## 4H-SiC (#186), point defect Al_i, 4H polytype, charge state +3
r²SCAN + T-matrix results
remark: not checked against measurements; the defect's scattering is probably a little low; a charged defect's resonance can depend on the cell's size
lowest resonant phonon-scattering frequency (sharp or broad, from the scattering phase shifts): 8.8 THz

## zinc indium gallium oxide (ZnInGaO4) (#160), substitutional vanadium on the indium site, modeled as ordered, charge state q = +2
PBEsol (partly with r²SCAN force constants) + T-matrix results
remark: not checked against measurements; the defect's scattering is probably a little low; a charged defect's resonance can depend on the cell's size; the change in the bonds probably reaches beyond the atoms calculated; the real, disordered material conducts heat much less well
lowest resonant phonon-scattering frequency (sharp or broad, from the scattering phase shifts): 2.3 THz

## cubic diamond (C), point defect Mo_C, net charge +2, off-centre Mo in the optimised geometry
HSE06 (partly with r²SCAN force constants) + T-matrix results
remark: not checked against measurements; from a small supercell, whose images affect the defect strongly
lowest resonant phonon-scattering frequency (sharp or broad, from the scattering phase shifts): 7.7 THz

## bixbyite In2O3 (#206), point defect B_In, C2-symmetry indium site, net defect charge +2, boron relaxes away from the substitutional position
r²SCAN + T-matrix results
remark: not checked against measurements; the defect's scattering is probably a little low; a charged defect's resonance can depend on the cell's size
lowest resonant phonon-scattering frequency (sharp or broad, from the scattering phase shifts): 4.8 THz

## zincblende Ge0.5Si0.5, point defect Er_Si, ordered supercell, defect charge +1, Er displaced from the lattice site after relaxation
r²SCAN + T-matrix results
remark: not checked against measurements; rough, as its electronic state depends on the k-points; the real, disordered material conducts heat much less well; sensitive to a small gap between the defect's levels
lowest resonant phonon-scattering frequency (sharp or broad, from the scattering phase shifts): 1.2 THz